DFT results

* clean Cu(111) surface, surface Cu atom (bonded to 9 Cu, and to Sb of the adsorbate; level with the adsorbate-free surface's top heavy atom; one of 3 alike) beside reacted SbBr3 (split into Sb (on Cu) and 3 × Br (on Cu)), coverage 1.14 per nm²: r2SCAN ΔSCF on r2SCAN+rVV10 geometries (remark: its lab check passed, but had no case like this; other products may be lower) core-level Cu 2p3/2 binding energy (from the Fermi level, calibrated to one measured line) 932.89 eV, core-level Cu 2p3/2 binding-energy shift (relative to the substrate's own line) 0.09 eV, initial-state part of the Cu 2p3/2 shift (relative to the substrate's own line) 0.14 eV, final-state (screening) part of the Cu 2p3/2 shift (relative to the substrate's own line) -0.05 eV
* clean Cu<sub>2</sub>O(111) slab, surface Cu atom (bonded to O, and to N of the adsorbate; 0.6 Å below the adsorbate-free surface's top heavy atom) beside intact adsorbed aniline, coverage 0.81 per nm²: PBEsol ΔSCF on r2SCAN+rVV10 geometries (remark: its lab check passed, but had no case like this; another termination may be more stable; the surface is metastable, as it has a lower form; includes a rearrangement of the slab; its calibration, in a metal, may not carry over; less sure for a transition metal in a compound) core-level Cu 2p3/2 binding energy (from the vacuum level of the adsorbate-free surface, calibrated to one measured line) 937.84 eV